Simulation summary

We ran r2SCAN, of the electrons alone, at long wavelengths on Pb3O4 in Pbam, orthorhombic and found that its birefringence is 0.188 and its refractive index is 2.431. As measured, Pb3O4 (P42/mbc) has a refractive index of 2.5. As measured, Pb3O4 (tetragonal, P42/mbc) has a size of the birefringence of 0.01 (at 589 nm).
When BaCdGa4O8 in P-31m, trigonal is calculated with r2SCANh, of the electrons alone, at long wavelengths, the birefringence is 0.034 and the refractive index is 1.863.
We ran r2SCANh, of the electrons alone, at long wavelengths on tetragonal BaO2 in I4/mmm, tetragonal and found that its birefringence is 0.073 and its refractive index is 1.804. Measurements on BaO2 (I4/mmm) find a refractive index of 1.775 (at 589 nm, middle principal value).
When Sc4In2O9 in P-3c1 is calculated with PBE0, of the electrons alone, at long wavelengths, the birefringence is 0.054 and the refractive index is 2.004.
When InSbTe3 in R3m, rhombohedral is calculated with HSEsol, of the electrons alone, at long wavelengths, the birefringence is 0.739 and the refractive index is 4.726.
When LiLaW2O8 in P-1, triclinic is calculated with r2SCANh, of the electrons alone, at long wavelengths, the birefringence is 0.058 and the refractive index is 1.935.
We ran r2SCANh, of the electrons alone, at long wavelengths on Sc2(SeO3)2(SeO4) in P21/c and found that its birefringence is 0.155 and its refractive index is 1.771.
We ran HSE06, on the structure from r2SCAN+U, of the electrons alone, at long wavelengths on Cs2V5O13 in I4mm, tetragonal and found that its birefringence is 0.145 and its refractive index is 1.812.
When Sc2TiO5 in Cmc21, orthorhombic is calculated with r2SCANh, of the electrons alone, at long wavelengths, the birefringence is 0.036 and the refractive index is 2.037.
When Be2SnGeP4 in I-4, tetragonal is calculated with r2SCANh, of the electrons alone, at long wavelengths, the birefringence is 0.042 and the refractive index is 3.033.
When Cs2TeO4 in Pnma is calculated with r2SCANh, of the electrons alone, at long wavelengths, the birefringence is 0.021 and the refractive index is 1.612.
We ran HSE06, of the electrons alone, at long wavelengths on thortveitite-type Lu2Si2O7 and found that its birefringence is 0.055 and its refractive index is 1.723. Experiment gives Lu2Si2O7 (C2/m) a refractive index of 1.74 (Ce-doped).